Simulation summary

At the harmonic transition-state theory on rev-vdW-DF2 level, scission of surface-bound RhCl(PF3)2 into surface-bound RhCl(PF3) and PF3 on Rh(211) predosed with B to 11.2 atoms/nm² (surface cell area 1.78 nm²) (remark: this method missed its lab check on clean surfaces' barriers; the surface itself rearranges; a bond is so stretched that an adsorbate may be little more than its pieces; it may split as it lands; may be too fast, as any rise to the separated fragments isn't counted) shows a log10 k_fwd (s⁻¹) at 200 °C of 11.5, a log10 k_fwd (s⁻¹) at 300 °C of 11.6 and a log10 k_fwd (s⁻¹) at 400 °C of 11.7. According to harmonic transition-state theory on rev-vdW-DF2, Ru(CO)4* + O* → Ru(CO)3* + CO2* on Ru(0001) predosed to 5.0 O per nm² (surface cell area 1.59 nm²) (remark: this method missed its lab check on clean surfaces' barriers; a ligand is bound by another atom than usual; the barrier may be too low, as DFT didn't follow the whole path; DFT didn't follow the whole path; may be too fast, as any rise to the separated fragments isn't counted) has a log10(kf/s⁻¹) at 200 °C, per site at unit coverages of -4.3, a log10(kf/s⁻¹) at 300 °C, per site at unit coverages of -1.1 and a log10(kf/s⁻¹) at 400 °C, per site at unit coverages of 1.2. According to harmonic transition-state theory on r2SCAN+rVV10//rev-vdW-DF2, the reaction NbCl5* → NbCl4* + Cl* on Si-terminated NbSi2(10-12) precovered with 7.8 Cl per nm² (1.53 nm² cell) (remark: the same calculation in rev-vdW-DF2 missed its lab check on clean surfaces' barriers; the surface itself rearranges; the layer has a lower arrangement that the search missed; the saddle has no imaginary mode on a rigid slab; the layer rearranges into a higher form than its reference, and a lower one may exist; may be too fast, as any rise to the separated fragments isn't counted) has a log10 k_fwd (s⁻¹) at 200 °C of -16.8, a log10 k_fwd (s⁻¹) at 300 °C of -12.1 and a log10 k_fwd (s⁻¹) at 400 °C of -8.9. According to harmonic transition-state theory on RPBE//rev-vdW-DF2, the reaction CH3CCH* → CH3CC* + H* on Al-terminated D023-ZrAl3(110) has a log10 k_fwd (s⁻¹) at 200 °C of -3.7, a log10 k_fwd (s⁻¹) at 300 °C of -0.7, a log10 k_fwd (s⁻¹) at 400 °C of 1.4, a log10(k_rev/s⁻¹) at 300 °C, per site at unit coverages of 5.2 and a log10 of the reactive sticking probability at 300 °C of -5.4. At the harmonic transition-state theory on optB88-vdW//rev-vdW-DF2 level, the reaction AlH3(N(CH3)3)* → AlH2(N(CH3)3)* + H* on Al/Ir-terminated IrAl(110) precovered with 6.8 Cl per nm² (surface cell area 1.02 nm²) (remark: the same calculation in rev-vdW-DF2 missed its lab check on clean surfaces' barriers; it may split as it lands; the saddle has no imaginary mode on a rigid slab; may be too fast, as any rise to the separated fragments isn't counted) shows a log10 k_fwd (s⁻¹) at 200 °C of 11.6, a log10 k_fwd (s⁻¹) at 300 °C of 11.8 and a log10 k_fwd (s⁻¹) at 400 °C of 11.9. According to harmonic transition-state theory on optB88-vdW//rev-vdW-DF2, the CF2C(O)CHC(CF3)O* → CF2C(O)CC(CF3)O* + H* step on the (001) face of Al/Cu-terminated η2-CuAl, indexed with b < c < a (remark: the same calculation in rev-vdW-DF2 missed its lab check on barriers) has a log10 k_fwd (s⁻¹) at 200 °C of -3.7, a log10 k_fwd (s⁻¹) at 300 °C of -0.7, a log10 k_fwd (s⁻¹) at 400 °C of 1.5 and a log10(k_rev/s⁻¹) at 300 °C, per site at unit coverages of 3.4. According to harmonic transition-state theory on optB88-vdW//rev-vdW-DF2, *SiHN(CH3)2 decomposition to *N(CH3)2 + *SiH over the Ni/Si-terminated (010) facet of NiSi (lattice constants b < a < c) (remark: the same calculation in rev-vdW-DF2 missed its lab check on barriers) has a log10 k_fwd (s⁻¹) at 200 °C of 10.4, a log10 k_fwd (s⁻¹) at 300 °C of 11.0, a log10 k_fwd (s⁻¹) at 400 °C of 11.4 and a log10(k_rev/s⁻¹) at 300 °C, per site at unit coverages of 11.8. At the harmonic transition-state theory on RPBE//rev-vdW-DF2 level, the surface reaction Al(CH3CH(CH2)CH3)(Cp)(ads) → Al(Cp)(ads) + CH3CH(CH2)CH3(ads) on RuAl(110) with Al/Ru termination (remark: an adsorbate's ring lies on the surface, and has nearly left its metal; the barrier may be far too high, as the top wasn't joined to the reactant; no saddle, as the path falls straight to the products) shows a log10 k_fwd (s⁻¹) at 200 °C of 1.6, a log10 k_fwd (s⁻¹) at 300 °C of 3.5, a log10 k_fwd (s⁻¹) at 400 °C of 4.9 and a log10(k_rev/s⁻¹) at 300 °C, per site at unit coverages of 7.9. At the harmonic transition-state theory on rev-vdW-DF2 level, MoBr4* → MoBr3* + Br* on Cl-precovered, Si-terminated tetragonal MoSi2(112) (8.1 Cl/nm²) (surface cell area 1.24 nm²) (remark: this method missed its lab check on clean surfaces' barriers; the surface itself rearranges; the layer has a lower arrangement that the search missed; the saddle has no imaginary mode on a rigid slab; the layer rearranges into a higher form than its reference, and a lower one may exist; may include a further rebuilding of the surface; may be too fast, as any rise to the separated fragments isn't counted) shows a log10 k_fwd (s⁻¹) at 200 °C of -2.3, a log10 k_fwd (s⁻¹) at 300 °C of -0.1 and a log10 k_fwd (s⁻¹) at 400 °C of 1.4. At the harmonic transition-state theory on RPBE//rev-vdW-DF2 level, the reaction CO* → C* + O* on Si-terminated tetragonal WSi2(112) precovered with 9.6 CO per nm² (surface cell area 1.24 nm²) (remark: the surface itself rearranges; an adsorbed state may be short-lived; the layer has a lower arrangement that the search missed; the search may have missed a lower arrangement of the layer; may include a further rebuilding of the surface; the layer is metastable; the reactant is unbound in this method, so this means little) shows a log10 k_fwd (s⁻¹) at 200 °C of -4.3, a log10 k_fwd (s⁻¹) at 300 °C of -1.4 and a log10 k_fwd (s⁻¹) at 400 °C of 0.6. At the harmonic transition-state theory on optB88-vdW//rev-vdW-DF2 level, the dissociation of adsorbed PtF4 into adsorbed PtF3 and adsorbed F on the Si-terminated (011) surface of PtSi (b < a < c setting) precovered with 12.7 Pt per nm² (surface cell area 1.58 nm²) (remark: the same calculation in rev-vdW-DF2 missed its lab check on clean surfaces' barriers; the surface itself rearranges; the layer rearranges into a lower form than its reference; an adsorbed state may be short-lived; the layer has a lower arrangement that the search missed; counts from the reactant's rearranged layer; the top may be too high, as its layer is in a higher form than the reactant's; the layer is metastable) shows a log10 k_fwd (s⁻¹) at 200 °C of 13.0, a log10 k_fwd (s⁻¹) at 300 °C of 13.1 and a log10 k_fwd (s⁻¹) at 400 °C of 13.1. At the harmonic transition-state theory on rev-vdW-DF2 level, the reaction SiC(CH3)(NCH3)2* → Me-amd* + Si* on Co(0001) (Me-amd: N,N'-dimethylacetamidinate) (remark: this method missed its lab check on barriers; no saddle was found on the path) shows a log10 k_fwd (s⁻¹) at 200 °C of 13.0, a log10 k_fwd (s⁻¹) at 300 °C of 13.1, a log10 k_fwd (s⁻¹) at 400 °C of 13.1 and a log10(k_rev/s⁻¹) at 300 °C, per site at unit coverages of 4.3.